According to rigid-ion Morse (force field), Ruddlesden-Popper dibarium stannate in I4/mmm, No. 139 (+1.5% shear strain between [001] and [100]) has a lowest optical phonon at the zone centre (negative if imaginary) of 86.58 cm⁻¹.

At the optB88-vdW level, Fr4ClBr3 in Pm-3m, No. 221 shows a lowest optical phonon at the zone centre (negative if imaginary) of 14.53 cm⁻¹.

At the r²SCAN level, nickel aluminum silicide (NiAl4Si) in P4/mmm, No. 123 (on the lattice of PtAl4Si) shows a lowest optical phonon at the zone centre (negative if imaginary) of 150.9 cm⁻¹.

According to r²SCAN, Sr2LuWO6 in C2/m (+6.75% shear strain between [100] and [010]) has a lowest optical phonon at the zone centre (negative if imaginary) of 65.34 cm⁻¹.

According to GGA-PBEsol, CaF2 (calcium difluoride) in Pnnm, No. 58 has a lowest optical phonon at the zone centre (negative if imaginary) of 50.20 cm⁻¹, a mean lattice thermal conductivity at 300 K of 8.268 W/(m K) and a mean lattice thermal conductivity at 300 K with a single isotope of each element of 8.296 W/(m K). When CaF2 (cubic, Fm-3m) is measured, the thermal conductivity is 9.71 W/(m K) (single crystal, 309 K).

At the r²SCAN level, Sc2Ag2S3Se in C2, No. 5 shows a lowest optical phonon at the zone centre (negative if imaginary) of 25.18 cm⁻¹.

At the r²SCAN level, titanium chromium carbide (Ti4CrC4) in I4/m, No. 87 shows a lowest optical phonon at the zone centre (negative if imaginary) of 198.6 cm⁻¹.

At the HSE level, MoLuO4Cl in P-1, No. 2 shows a lowest optical phonon at the zone centre (negative if imaginary) of 65.03 cm⁻¹.

According to r²SCAN, cubic antiperovskite Ca3GeO in Pm-3m, No. 221 (+1.5% uniaxial strain along [001], other dimensions held) has a lowest optical phonon at the zone centre (negative if imaginary) of 88.21 cm⁻¹.

According to HISS, phi-In2Ag (-1.5% biaxial strain in the (110) plane) has a lowest optical phonon at the zone centre (negative if imaginary) of 52.32 cm⁻¹.

According to rVV10, BiNO2F6 in Cmmm, No. 65 has a lowest optical phonon at the zone centre (negative if imaginary) of -36.24 cm⁻¹.

At the PET-OMat-S (machine-learned potential) level, calcium rhodium gallium nitride (Ca2RhGaN) in P4/mmm, No. 123 shows a lowest optical phonon at the zone centre (negative if imaginary) of 29.95 cm⁻¹.

At the MACE-MPA-0 (machine-learned potential) level, barium tin sulfide (BaSnS3) in R-3c, No. 167 shows a lowest optical phonon at the zone centre (negative if imaginary) of 26.38 cm⁻¹.

According to GGA-PBEsol, palladium telluride (Pd2Te) in P6_3/mmc, No. 194 has a lowest optical phonon at the zone centre (negative if imaginary) of 81.12 cm⁻¹.

At the r²SCAN level, niobium molybdenum oxide (Nb2MoO8) in P1, No. 1 (+2.4% biaxial strain in the (001) plane) shows a lowest optical phonon at the zone centre (negative if imaginary) of 63.25 cm⁻¹, a mean electronic relative permittivity of 4.577 and a long-wavelength refractive index (mean over directions) of 2.139.

According to BEEF-vdW, potassium aluminum gallium telluride (K2AlGaTe4) in I-42m, No. 121 has a lowest optical phonon at the zone centre (negative if imaginary) of 57.21 cm⁻¹.